{"compound": "orthorhombic lanthanum scandate", "space_group": "#62", "system": "under biaxial strain of -1% in the (001) plane", "method": "PET-OMat-S (machine-learned potential)", "strain energy Es [meV atom⁻¹]": 2.194, "average of the two in-plane principal stresses (tension taken as positive) [GPa]": -2.630}
{"compound": "ordered W₀.₇₅Mo₀.₂₅O₃", "space_group": "#107", "system": "ε_biax = +2.4% in the (001) plane, all other strains zero", "method": "PBEsol", "strain energy Es [meV atom⁻¹]": 24.83, "average of the two in-plane principal stresses (tension taken as positive) [GPa]": 11.86}
{"compound": "ordered In₀.₅Sc₀.₅N", "space_group": "#156", "system": "under biaxial strain of +2% in the (0001) plane", "method": "PET-MAD-S 1.6 (machine-learned potential)", "strain energy Es [meV atom⁻¹]": 5.081, "average of the two in-plane principal stresses (tension taken as positive) [GPa]": 2.148}
{"compound": "Cu15Al4", "space_group": "P4/mmm", "system": "+1.5% biaxial strain in the (001) plane", "method": "EAM (force field)", "strain energy Es [meV atom⁻¹]": 1.872, "average of the two in-plane principal stresses (tension taken as positive) [GPa]": 1.590}
{"compound": "ordered Zr₀.₅Ti₀.₅O₂", "space_group": "#65", "system": "+2% [100] uniaxial strain", "method": "PBEsol", "strain energy Es [meV atom⁻¹]": 5.005, "tension-positive uniaxial stress [GPa]": 6.912}
{"compound": "ordered AlAs₀.₅Sb₀.₅", "space_group": "#160", "system": "shear strain of +1.5% between the [1-100] and [0001] directions", "method": "PBE+D3(BJ)", "strain energy Es [meV atom⁻¹]": 0.556, "shearing stress (τ) [GPa]": 0.455}
{"compound": "Zn₂CdO₃", "space_group": "#36", "system": "under biaxial strain of +3% in the (001) plane", "method": "PBE", "strain energy Es [meV atom⁻¹]": 12.01, "average of the two in-plane principal stresses (tension taken as positive) [GPa]": 4.530}
{"compound": "RuCo₂NiSi₈", "space_group": "#160", "system": "-3% [11-20] uniaxial strain", "method": "SevenNet-0 (machine-learned potential)", "strain energy Es [meV atom⁻¹]": 0.987, "tension-positive uniaxial stress [GPa]": -0.677}
{"compound": "In₂AlSbAs₂", "space_group": "#156", "system": "under biaxial strain of +0.8% in the (0001) plane", "method": "PBEsol", "strain energy Es [meV atom⁻¹]": 1.189, "average of the two in-plane principal stresses (tension taken as positive) [GPa]": 0.846}
{"compound": "Ba3ZrTi2O9", "space_group": "P4mm", "system": "+2.4% uniaxial strain along [100]", "method": "PET-OMat-S (machine-learned potential)", "strain energy Es [meV atom⁻¹]": 4.396, "tension-positive uniaxial stress [GPa]": 4.287}
{"compound": "sodalite-type tetracalcium trialuminate", "system": "under biaxial strain of -2% in the (001) plane", "method": "rigid-ion Morse (force field)", "strain energy Es [meV atom⁻¹]": 3.481, "average of the two in-plane principal stresses (tension taken as positive) [GPa]": -1.930}
{"compound": "Mn₂IrPd", "space_group": "#12", "system": "ε_biax = +2% in the (001) plane, all other strains zero", "method": "MACE-MPA-0 (machine-learned potential)", "strain energy Es [meV atom⁻¹]": 11.04, "average of the two in-plane principal stresses (tension taken as positive) [GPa]": 5.794}
{"compound": "α-GaAsO4", "space_group": "P3121", "system": "-1% biaxial strain in the (0001) plane", "method": "PBE", "strain energy Es [meV atom⁻¹]": 0.745, "average of the two in-plane principal stresses (tension taken as positive) [GPa]": -0.616}
{"compound": "Sb₂SeTe₂", "system": "nanosheet, under an in-plane biaxial strain of +2.4%", "method": "PET-OMat-S (machine-learned potential)", "strain energy Es [meV atom⁻¹]": 7.830, "average in-plane stress σ2D (+ tensile, − compressive) [N/m]": 1.588}
{"compound": "ordered Cd₀.₈Zn₀.₂Se₀.₂S₀.₈", "space_group": "#8", "system": "+1.2% [010] uniaxial strain", "method": "BLYP", "strain energy Es [meV atom⁻¹]": 0.590, "tension-positive uniaxial stress [GPa]": 0.614}
{"compound": "ordered InSe₀.₇₅S₀.₂₅", "space_group": "#156", "system": "under biaxial strain of +2% in the (0001) plane", "method": "LDA", "strain energy Es [meV atom⁻¹]": 5.355, "average of the two in-plane principal stresses (tension taken as positive) [GPa]": 1.491}